DFT results

* gaseous SiFClBr, name: bromochlorofluorosilyl radical: CCSD(T)//ωB97X-D3(BJ) adiabatic ionization energy 7.99 eV
* monoclinic HfO2 (P21/c), Cr on Hf's site, charge +2, spin 1, about C1 symmetry, nucleus: O with 3 Hf at 2.15 to 2.20 Å and 1 O at 2.38 Å, 2.96 Å from the atom with the most spin: PBEsol on HSE06 geometries (remark: a lower, rearranged state exists; not a gapped ground state in this method) isotropic ¹⁷O hyperfine coupling a -12.7 MHz, axial ¹⁷O hyperfine coupling b (A∥ = a + 2b) -42.8 MHz, quadrupole coupling eQVzz/h of ¹⁷O -7.77 MHz, net spin on the atom (in its Voronoi cell) 0.553 electrons
* clean C54-TiSi2(001), C atom (bonded to O and 2 C, and to Si of the surface) of intact adsorbed hexafluoroacetylacetone (enol), coverage 0.64 per nm²: RPBE ΔSCF on r2SCAN+rVV10 geometries (remark: its lab check passed, but had no case like this; the thin slab distorts; the surface is metastable, as it has a lower form) core-level C 1s binding energy (from the Fermi level, calibrated to one measured line) 286.75 eV
* dissociative electron ionisation of an isolated IrCl3Br molecule into IrCl2Br⁺, atomic chlorine and 2 outgoing electrons: CCSD(T)//ωB97X-D3(BJ) (remark: not checked against measurements; a ground state's spin is unsure) thermochemical threshold energy at 0 K 11.58 eV
* low-density a-InGaZnO4 (ρ = 5.24 g/cm³), Zn atom (bonded to 4 O; 3.79 Å from the defect) at an O vacancy holding one H (charge -1; as H on metal; the missing O was bonded to 1 In and 2 Zn; nearest metals In at 1.7 Å, Zn at 1.8 Å, Zn at 1.9 Å, Zn at 2.5 Å and Zn at 3.2 Å): HSE06 on r2SCAN geometries (remark: such values missed their lab check; a learned potential made the glass; metals trap two of the electrons, and in HSE06 such forms are almost never as stable as charge +1) quadrupole coupling C_Q of ⁶⁷Zn -29.2 MHz
* N dangling bond bonded to three Ga, close to the interface of Si3N4 on polar GaN faces, 0.9 Å into the GaN from interface 2, the N face, (000-1), of GaN against Si3N4, total charge 0, reaction: N• + H2 → N-H + H: r²SCAN (remark: one path at one site in one model; the released atom ends up bonded, not free; the start is hardly a minimum; only H's modes are counted; not checked against measurements) zero-point correction to the forward barrier (with hydrogen) -0.041 eV, zero-point correction to the forward barrier (with deuterium) -0.029 eV, zero-point correction to the reverse barrier (with hydrogen) -0.140 eV, zero-point correction to the reverse barrier (with deuterium) -0.099 eV, zero-point correction to the reaction energy (with hydrogen) 0.099 eV, zero-point correction to the reaction energy (with deuterium) 0.070 eV
* amorphous In-Ga oxide (In:Ga = 1:1), In atom (neighbours O at 2.02, 2.15, 2.18, 2.18, 2.24 and 2.25 Å; nearest metal In at 3.13 Å; 5.2 Å from the defect) at an O vacancy holding one H (charge 0; as H on metal; the missing O was bonded to 3 Ga; nearest metals Ga at 1.8 Å, In at 2.0 Å, Ga at 2.7 Å, Ga at 3.3 Å and Ga at 3.4 Å): HSE06 on r2SCAN geometries (remark: a learned potential made the glass; this form is never the stable one in HSE06) net s spin on the atom (in its PAW sphere) 0.002 electrons, net p spin on the atom (in its PAW sphere) 0.002 electrons, net d spin on the atom (in its PAW sphere) 0.001 electrons
* RuAl (Pm-3m), Pt on Al's site: r2SCAN + defect scattering theory (remark: not checked against measurements) residual resistivity in the dilute limit 6.91 μΩ cm per at.%
* excess Ru atom in non-crystalline ZrO2, charge +1, mean over cells' lowest sites: r²SCAN (remark: a learned potential made the glass) Bader charge of Ru 0.72 e, net spin moment 1 μB
* the reaction C2H5* → CH3* + CH2* on Pt(111): harmonic transition-state theory on rev-vdW-DF2 (remark: this method missed its lab check on barriers) log10 of the forward rate constant in s⁻¹ (200 °C) -3.6, log10 of the forward rate constant in s⁻¹ (300 °C) -0.7, log10 of the forward rate constant in s⁻¹ (400 °C) 1.4, log10 of the backward rate constant in s⁻¹ (300 °C, per site at unit coverages) 0.5
* hexagonal MoP (P-6m2), freestanding 1.12-nm-thick (10-10)-oriented thin film, 8 atomic layers, unlike faces with the top one P-terminated, with 9.7 Cl atoms/nm² adsorbed in an ordered layer on the top face, 300 K, current along [1-210]: PBEsol + non-self-consistent spin-orbit coupling on rescaled r2SCAN geometries (remark: not checked against measurements; the adsorbed atoms are so close that they probably repel and overlap) ballistic conductance per width (Fermi level shifted by -0.2 eV) 8.62 G₀/nm, ballistic conductance per width (Fermi level shifted by -0.1 eV) 8.08 G₀/nm, ballistic conductance per width (Fermi level shifted by +0.1 eV) 7.94 G₀/nm, ballistic conductance per width (Fermi level shifted by +0.2 eV) 8.16 G₀/nm
* Si in place of one Ni atom in the top plane of the Ni-terminated δ-Ni2Si(100) surface, axes b < a < c: RPBE on rescaled rev-vdW-DF2 geometries (remark: the same calculation in rev-vdW-DF2 missed its lab check on pure metals; the clean slab may be magnetic) substitution energy (Si taken from solid Si, Ni returned to ferromagnetic solid Ni) 0.02 eV
* layered hexagonal (held flat) AlN with Mg on 4.17% of the cation sites and Si on 4.17% of the cation sites, stress-free, one quasi-random Al44Mg2Si2N48 cell: r2SCAN+rVV10 mean Bader charge of Al 2.53 e, mean Bader charge of Mg 1.71 e, mean Bader charge of Si 3.16 e, mean Bader charge of N -2.52 e
* the aqueous cleavage of the Ge-Ge bond of GeH2(GeH3)-GeH3 (a cluster model of germanium) by HF with acetic acid, 3 further explicit waters, etchant at 1 mol/L, its parts already together, direct path with no adduct: ωB97M-V/C-PCM//B3LYP-D4 (remark: this method missed its lab check; the change with temperature is unreliable; ωB97M-V's barriers for Ge and SiGe are far above those from measured etch rates) log10 of the Eyring rate per bond in s⁻¹ (80 °C, 1 mol/L of preassociated etchant) -13.9
* a-SiO2 surface, OH coverage 4.1 nm⁻², etch step (*O)3SiF + HF(g) → (*O)2SiF2 + *OH (HF breaking the Si-O back bond, with a neighbouring group of the surface as the proton's relay), at a site where one Si atom starts bonded to F at 1.58, O at 1.60, O at 1.61, O at 1.63 Å, 1.45 nm² cell: r2SCAN+rVV10 (remark: one patch of a glass that a learned potential made; one site of one small amorphous model; the reference surface relaxed to a lower form; the surface is metastable, as it has a lower form) length of the new Si-F bond in the product 1.58 Å, length of the new O-H bond in the product (shorter of two) 0.96 Å, length of the new O-H bond in the product (longer of two) 0.97 Å
* bixbyite In2O3, substitutional nickel on the indium site (Ni_{In}), charge -1, spin 1, on the In site with 6 O at a mean 2.18 Å, about S6 symmetry, nucleus: In with 6 O at 2.17 to 2.19 Å, 5.08 Å from the atom with the most spin, mean of 6 alike: r2SCAN on HSE06 geometries (remark: the isotropic part lacks core polarization) isotropic ¹¹⁵In hyperfine coupling a -0.89 MHz, axial ¹¹⁵In hyperfine coupling b (A∥ = a + 2b) 0.10 MHz